Calculated properties

compound, space group, system, method, remark, result
amorphous Al2O3 with 7.2 OH per nm², -, "reaction Mo(CO)6 → Mo(CO)5* + CO at a full inhibitor layer of (dimethylamino)trimethylsilane (bound by SiMe3(NMe2) + H* → SiC3H9* + C2H7N; 2.7 per nm²), less one molecule per cell,, 1.11 nm² cell", rev-vdW-DF2//r2SCAN+rVV10, not checked against measurements; one patch of a glass that a learned potential made; the slab has a lower form, transition-state energy (relative to the separated reactants) 0.80 eV; activation barrier (from the adsorbed state) 1.30 eV; reaction energy (from the separated reactants to the adsorbed products) -0.02 eV; reaction energy (from the separated reactants to the separated products) 0.24 eV
gas-phase dissociative electron attachment e⁻ + ScMe → Sc + CH3⁻, -, -, ωB97M-V//ωB97X-D3(BJ), not checked against measurements; spin-contaminated, thermochemical threshold energy at 0 K 2.21 eV
anatase TiO2(001) ALD starting surface with 4.7 terminal hydroxyls (OH) per nm², -, "reaction O-H* + Ti(NMe2)4 → O-Ti(NMe2)3* + HNMe2 (first ligand exchange), 1.28 nm² supercell", RPBE//r2SCAN+rVV10, not checked against measurements, "reaction energy (from the separated reactants to the separated products) -0.35 eV; reaction energy (from the separated reactants to the separated products, at the best site found) -0.71 eV; reaction energy (from the separated reactants to the adsorbed products, before desorption) 0.01 eV; desorption energy of the gaseous product -0.36 eV"
α-cristobalite SiO2(101) with 4.9 single silanols per nm², -, "band of the twist of SiH2 bonded to I and O (mixed with the rock of SiH2 bonded to I and O; one mode per cell) at the reacting site after the step O-H* + SiH2I2 → O-SiH2I* + HI, 1.6 nm² cell", r2SCAN+rVV10, such values missed their lab check in r2SCAN+rVV10; the product may have lower forms, harmonic wavenumber 735 cm-1; harmonic wavenumber with D in place of H 546 cm-1
monoclinic ZrO2, No. 14, "substitutional As on the O site, charge +2, spin 1/2, on the O site with 3 Zr at a mean 2.09 Å, about C1 symmetry, nucleus: O with 1 As at 1.90 Å and 3 Zr at 2.21 to 2.24 Å, 1.9 Å from the atom with the most spin", r2SCAN on HSE06 geometries, this charge is never the stable one; in a test radical the isotropic part was over 25% off the all-electron value, isotropic ¹⁷O hyperfine coupling a -23.6 MHz; axial ¹⁷O hyperfine coupling b (A∥ = a + 2b) -10.2 MHz
4H-SiC, -, "substitutional F on the C site next to substitutional N on the C site, 4H polytype, charge +1, spin 1/2, on the hexagonal site of C and the quasi-cubic site of C, about C1 symmetry, nucleus: C with 4 Si at 1.88 Å, 4.93 Å from the atom with the most spin", PBEsol on HSE06 geometries, this charge is never the stable one, isotropic ¹³C hyperfine coupling a 31.8 MHz; axial ¹³C hyperfine coupling b (A∥ = a + 2b) 2.87 MHz; net spin on the atom (in its Voronoi cell) 0.034 electrons
hcp Ru (0001) facet carrying one C adatom per cell, -, cell cross-section parallel to the surface: 101 Å², DFT-r2SCAN, -, mean Ru-C bond length between added atoms and the substrate 1.92 Å
the reaction Mo(N(CH3)2)4* + O* → Mo(CH3NCH2)(N(CH3)2)3* + OH* on Mo(110) precovered with 9.1 O per nm², -, 1.75 nm² cell, harmonic transition-state theory on rev-vdW-DF2, "this method missed its lab check on clean surfaces' barriers; may be too fast, as any rise to the separated fragments isn't counted", "log10 of the forward rate constant in s⁻¹ (200 °C, per site at unit coverages) 1.6; log10 of the forward rate constant in s⁻¹ (300 °C, per site at unit coverages) 3.5; log10 of the forward rate constant in s⁻¹ (400 °C, per site at unit coverages) 4.9"
2H-MoS2, -, "substitutional Sn on the Mo site, chemical potentials referenced to the elemental phases", r2SCAN+rVV10 with HSE06 band edges, not checked against measurements, formation energy with Fermi level in mid gap 4.92 eV; most stable charge with Fermi level in mid gap -1 e
clean Co(0001), -, "surface Co atom (bonded to 9 Co, and to Mo of the adsorbate; 0.2 Å below the adsorbate-free surface's top heavy atom) beside the adsorbed product of the step MoCl4* → MoCl3* + Cl* (earlier: MoCl5 dissociates at its bond to Cl), adsorbate coverage of 1.19 per nm²", r2SCAN on r2SCAN+rVV10 geometries, the product may have lower forms, "Bader charge of Co (ground state) -0.32 e; Bader charge of Co (with the core hole, counting its charge) -0.35 e; local spin moment of Co (ground state) 1.32 μB; local spin moment of Co (with the core hole) 0.15 μB"
MgCl2(10-14) surface, -, "reaction Mg* + Cl* + CH3OH(g) → Mg(OCH3)* + HCl(g) at a top Mg atom (originally bonded to 5 Cl), 1.56 nm² supercell", r2SCAN+rVV10, not checked against measurements, reaction energy of the ligand's uptake 0.22 eV
clean Cu(111), -, "reaction Cl* + SiMe3* → SiMe3Cl (ligand's removal by a reducing agent's fragment; following SiMe3Cl → SiMe3* + Cl*; the grafted Si is bonded to three Cu of the surface), 0.88 nm² supercell", RPBE//r2SCAN+rVV10, not checked against measurements, activation barrier 1.00 eV; reverse barrier (from the adsorbed products) 1.39 eV
amorphous SiCN:H with a hydrogen content of 39 at.% (simulation cell Si36N22C28H54), -, "reaction Si-C + CH3OH → Si-OCH3 + H-C of one molecule with one Si-C bond, lowest obtained in a survey of bonds of the same type", r2SCAN on r2SCAN+rVV10 geometries, the same calculation in r2SCAN+rVV10 missed its lab check on reaction energies; the glass is a bond-switching model, "reaction energy (from the free gas and the empty glass, negative if favourable) -1.93 eV"
low-density amorphous InGaZnO4 (4.75 g/cm³), -, "Ga atom (neighbours O at 1.85, 1.85 and 1.88 Å; H at 1.64 Å; nearest metal Ga at 3.03 Å; 1.64 Å from the defect) at an O vacancy holding two H (charge +2; as one H on metal and a hydroxyl; the missing O was bonded to 1 In, 1 Ga and 1 Zn; nearest metals Ga at 1.8 Å, In at 2.1 Å, Zn at 2.6 Å, Ga at 3.1 Å and Zn at 3.8 Å)", r2SCAN ΔSCF, "not checked against measurements; a learned potential made the glass; without the cell's charged background, about 0.2 eV higher per unit of positive charge", core-level Ga 2p binding-energy shift (relative to its element's mean in the defect-free film) 0.97 eV
a-InGaO (In:Ga = 1:5), -, "O atom (bonded to 3 Ga; 3.57 Å from the defect) at interstitial H (charge -1; as a hydroxyl; nearest metals Ga at 2.6 Å, Ga at 2.6 Å, Ga at 2.7 Å, Ga at 2.8 Å and Ga at 2.8 Å)", LAK on r2SCAN geometries, "such values missed their lab check; a learned potential made the glass; metals trap two of the electrons, and in HSE06 such forms are almost never as stable as charge +1; includes a lasting rearrangement of the glass", quadrupole coupling C_Q of ¹⁷O 5.70 MHz
ZrCo2Si2, I4/mmm, -, LAK, not checked against measurements, Fermi surface area summed over both spins 22.9 Å⁻²; mean Fermi velocity 5.23 ×10⁵ m/s; density of states at the Fermi level 0.390 states/(eV atom)